C14 Laves phase YRe₂ was studied in r2SCAN meta-GGA, where its mean Bader basin volume (Y) equals 13.9 Å³ and its mean Bader basin volume (Re) equals 20.9 Å³. Within r2SCAN meta-GGA, hexagonal Sr₄Au₉Al₁₃ intermetallic (P-6m2, hexagonal) is found to have a mean Bader charge (Sr) of 1.39 e, a mean Bader charge (Au) of -2.84 e and a mean Bader charge (Al) of 1.54 e. Within HSE06 hybrid DFT, EuSe (Pm-3m) is found to have a calculated band gap of 0.58 eV. As measured, EuSe (NaCl structure, Fm-3m) has a band gap of 1.8 eV (4f7 to 4f6(5d6s)1 gap). tetragonal ordered Mg₀.₂Hg₀.₄Cd₀.₄Se (I-4m2, tetragonal) was studied in r2SCAN+rVV10 shifted to the HSE06 gap, where its calculated onset above band gap equals 0.04 eV, its onset of direct absorption at 10 per μm equals 2.05 eV, its direct absorption at 589 nm equals 11 per μm and its efficiency of an ideal solar cell 0.5 μm thick by direct absorption equals 29.8 %. Within r2SCAN meta-GGA, tetragonal lithium iridium oxide Li₄IrO₅ (I4/m, tetragonal) is found to have a distance to the next valence band of its spin of 0.00 eV. Within r2SCAN meta-GGA, monoclinic rhodium iridium germanide Rh₂IrGe₄ (C2/m, monoclinic) is found to have an electrons per atom (filled shells, Ge 4p) of 2.5 and a band centre from the Fermi level (filled shells, Ge 4p) of -3.47 eV. monoclinic CsTiSbO₄ (P2₁/m, monoclinic) was studied in r2SCAN+rVV10, where its quadrupole coupling size (Ti) equals 7.82 MHz, its highest NQR line (Ti) equals 1.65 MHz, its field gradient Vzz (Sb) equals -32.9 ×10²¹ V/m², its field gradient's asymmetry (Sb) equals 0.10, its quadrupole coupling size (Sb) equals 432 MHz and its highest NQR line (Sb) equals 129 MHz. BaCuSi2P3 (P21/m) was studied in r2SCAN meta-GGA, where its electron mass (at 23° from a) equals 0.25 m_e, its electron mass (along b) equals 0.34 m_e and its electron mass (at 23° from the normal to the ab plane) equals 1.7 m_e. Within r2SCAN meta-GGA, monoclinic Ce₃Si₂S₈I (C2/c, monoclinic) is found to have an electron density of states mass of 31 m_e, an effective density of conduction states at 300 K of 4.4e+21 per cm³, a distance to the next conduction band of its spin of 0.00 eV, a distance to the conduction bottom of the other spin of 0.08 eV, a hole density of states mass of 22 m_e and an effective density of valence states at 300 K of 2.6e+21 per cm³. Within r2SCAN meta-GGA, tetragonal LaScHfIr₂ intermetallic (I-4m2, tetragonal) (remark: metallic, and in good metals electrons carry most of the heat) is found to have a bulk over shear modulus of 12.8, a longitudinal sound speed of 3.49 km/s, a transverse sound speed of 0.93 km/s, a mean sound speed of 1.06 km/s, a Debye temperature of 112 K and a minimum lattice thermal conductivity of 0.38 W/(m K). TbCuPb (P63mc) was studied in r2SCAN meta-GGA, where its colour CIELAB (L*) equals 80, its colour CIELAB (a*) equals 0.00, its colour CIELAB (b*) equals 7 and its colour CIELAB (C*) equals 7. Within r2SCAN meta-GGA, orthorhombic La₂NiIrZn₄ intermetallic (Amm2, orthorhombic) is found to have a mean interband ε2 from 800 to 2500 nm of 32. Within r2SCAN meta-GGA, Hf3Zr5N8 (R-3m) is found to have a mean Bader basin volume (Hf) of 10.9 Å³, a mean Bader basin volume (Zr) of 11.7 Å³ and a mean Bader basin volume (N) of 12.4 Å³. Within r2SCAN shifted to the HSE06 gap, tetragonal magnesium ruthenium tantalum oxide MgRuTaO₆ (P4₂nm, tetragonal) is found to have a refractive index at long wavelengths of 2.48, an electronic permittivity of 6.17, a refractive index at 589 nm of 2.75, a birefringence at long wavelengths of 0.082, a birefringence at 589 nm of 0.042 and an onset of direct absorption at 1 per μm of 2.46 eV. Within r2SCAN meta-GGA, trigonal strontium calcium copper fluoride SrCaCuF₆ (P-31c, trigonal) is found to have an electron mass (along c) of 39 m_e. Within r2SCAN+rVV10, CsCdScSe3 (P21/m) is found to have an energy above hull of 42 meV/atom, a cohesive energy of 3.87 eV/atom and a density of 4.86 g/cm³. tetragonal HfRh₂Pt intermetallic (P4/mmm, tetragonal) was studied in r2SCAN meta-GGA, where its electrons per atom (filled shells, Hf 5d) equals 2.9, its band centre from the Fermi level (filled shells, Hf 5d) equals -3.16 eV, its electrons per atom (filled shells, Rh 4d) equals 8.2, its band centre from the Fermi level (filled shells, Rh 4d) equals -2.63 eV, its electrons per atom (filled shells, Pt 5d) equals 8.8 and its band centre from the Fermi level (filled shells, Pt 5d) equals -3.83 eV. Within r2SCAN+rVV10, orthorhombic Ba₃GeO (Imma, orthorhombic) is found to have a field gradient Vzz (Ge) of 0.59 ×10²¹ V/m², a field gradient's asymmetry (Ge) of 0.06, a quadrupole coupling size (Ge) of 2.79 MHz, a highest NQR line (Ge) of 0.465 MHz, a field gradient Vzz (O) of 0.73 ×10²¹ V/m² and a field gradient's asymmetry (O) of 0.46. CsLiSeO4 (P31c) was studied in r2SCAN meta-GGA, where its quadrupole coupling size (Li) equals 0.042 MHz, its highest NQR line (Li) equals 0.021 MHz, its field gradient Vzz (Se) equals 0.36 ×10²¹ V/m² and its field gradient's asymmetry (Se) equals 0.00. monoclinic C₁₄H₁₀AgN₅O₃S₂ (P2/c, monoclinic) was studied in r2SCAN+rVV10, where its electron mass (at 4° from the normal to the bc plane) equals 3.4 m_e, its electron mass (at 4° from c) equals 6.8 m_e and its electron mass (along b) equals 20 m_e. Within r2SCAN+U, monoclinic nickel gold gallium oxide NiAu₂GaO₆ (C2/c, monoclinic) is found to have an energy above hull of 113 meV/atom, a density of 9.12 g/cm³ and a formation energy with spin-orbit coupling of -0.828 eV/atom. La8PdAg2 (C2/m) was studied in r2SCAN meta-GGA, where its plasma frequency equals 2.32 eV, its rms Fermi velocity equals 2.83 ×10⁵ m/s, its resistivity times mean free path equals 27.6 ×10⁻¹⁶ Ω m², its lowest plasma frequency equals 2.09 eV, its highest plasma frequency equals 2.61 eV and its resistivity times mean free path along best axis equals 23.3 ×10⁻¹⁶ Ω m². Within r2SCAN meta-GGA, orthorhombic ordered Ba₀.₅Ca₀.₅Ag₅ (Pmmm, orthorhombic) is found to have a field gradient Vzz (Ba) of 7.74 ×10²¹ V/m², a field gradient's asymmetry (Ba) of 0.00, a quadrupole coupling size (Ba) of 44.2 MHz, a highest NQR line (Ba) of 22.1 MHz, a field gradient Vzz (Ca) of 2.28 ×10²¹ V/m² and a field gradient's asymmetry (Ca) of 0.07. Within r2SCAN meta-GGA, LiHg2IO6 (R-3) is found to have a mean Bader basin volume (Li) of 3.3 Å³, a mean Bader basin volume (Hg) of 17.4 Å³, a mean Bader basin volume (I) of 8.4 Å³ and a mean Bader basin volume (O) of 12.4 Å³.